DFT results

According to B2GP-PLYP-D3(BJ)//ωB97X-D3(BJ), Br-atom loss on electron ionization of gaseous BBr2 (products: BBr⁺ + Br + 2 e⁻) (remark: not checked against measurements) has a thermochemical onset at 0 K of 12.34 eV.
At the PBE0-D3(BJ)//ωB97X-D3(BJ) level, the gas-phase dissociative ionization e⁻ + CH2FCF2 → C2HF3⁺ + H + 2 e⁻ (parent molecule: 1,1,2-trifluoroethyl radical) (remark: not checked against measurements) shows a thermochemical onset at 0 K of 11.64 eV.
At the r2SCAN-D4//ωB97X-D3(BJ) level, the formation of the loosely bound complex HSCHCH2SH⁻ and a free H atom by DEA to HSCH2CH2SH in the gas phase (parent molecule: 1,2-ethanedithiol) (remark: not checked against measurements) shows a thermochemical onset at 0 K of 1.31 eV.
At the CCSD(T)//ωB97X-D3(BJ) level, the gas-phase dissociative electron attachment e⁻ + GaMeF2 → GaF2⁻ + CH3 (remark: not checked against measurements) shows a thermochemical onset at 0 K of 0.47 eV.
According to ωB97M-V//ωB97X-D3(BJ), the gas-phase ion-pair formation e⁻ + InMeEt → InMe⁺ + C2H5⁻ + e⁻ (remark: not checked against measurements) has a thermochemical onset at 0 K of 8.54 eV.
According to r2SCAN-D4//ωB97X-D3(BJ), the gas-phase dissociative ionization e⁻ + InF3(OMe2) → InF2(OMe2) + F⁺ + 2 e⁻ (remark: not checked against measurements) has a thermochemical onset at 0 K of 22.16 eV.
At the PBE0-D3(BJ)//ωB97X-D3(BJ) level, the gas-phase dissociative ionization e⁻ + BMe(NH2)2 → B(NH2)2⁺ + CH3 + 2 e⁻ (remark: not checked against measurements) shows a thermochemical onset at 0 K of 10.22 eV.
According to PBE0-D3(BJ)//ωB97X-D3(BJ), fragmentation of a free GaF molecule into the Ga⁻ anion and atomic fluorine upon electron capture (remark: not checked against measurements; an atom's spin-orbit lowering may be too small) has a thermochemical onset at 0 K of 5.50 eV.
According to r2SCAN-D4//ωB97X-D3(BJ), the gas-phase ion-pair formation e⁻ + HfF4(OMe2) → HfF4⁻ + Me2O⁺ + e⁻ (remark: not checked against measurements) has a thermochemical onset at 0 K of 9.92 eV.
At the B2GP-PLYP-D3(BJ)//ωB97X-D3(BJ) level, the gas-phase ion-pair formation e⁻ + nHexNH2 → CH3CH2CH2CH2CH2CHNH2⁺ + H⁻ + e⁻ (parent molecule: hexylamine) (remark: not checked against measurements) shows a thermochemical onset at 0 K of 8.75 eV.
According to B2GP-PLYP-D3(BJ)//ωB97X-D3(BJ), the Ta⁺ + SH + 2e⁻ product channel in the electron ionization of gas-phase Ta(SH) (remark: not checked against measurements; a ground state's spin is unsure; spin-contaminated; an atom's spin-orbit lowering may be too small) has a thermochemical onset at 0 K of 10.89 eV.
At the PBE0-D3(BJ)//ωB97X-D3(BJ) level, the gas-phase dissociative electron attachment e⁻ + GeMe3(OSiH3) → GeMe3⁻ + SiH3O (remark: not checked against measurements) shows a thermochemical onset at 0 K of 3.53 eV.
At the PBE0-D3(BJ)//ωB97X-D3(BJ) level, the gas-phase dissociative electron attachment e⁻ + Ga(allyl)2 → Ga(allyl) + allyl⁻ (remark: not checked against measurements) shows a thermochemical onset at 0 K of 0.19 eV.
According to CCSD(T)//ωB97X-D3(BJ), O atom elimination from RuO(OH)2 upon gas-phase electron capture to leave the Ru(OH)2⁻ anion (remark: not checked against measurements; some of this molecule's thresholds have a large triples correction; a ground state's spin is unsure) has a thermochemical onset at 0 K of 3.07 eV.
At the ωB97M-V//ωB97X-D3(BJ) level, the gas-phase dissociative ionization e⁻ + N2 → N⁺ + N + 2 e⁻ (parent molecule: nitrogen) shows a thermochemical onset at 0 K of 24.34 eV.
According to ωB97M-V//ωB97X-D3(BJ), dissociative electron ionisation of an isolated SiF2ClBr molecule giving neutral SiF2Cl, Br⁺ and 2 outgoing electrons (remark: not checked against measurements) has a thermochemical onset at 0 K of 15.85 eV.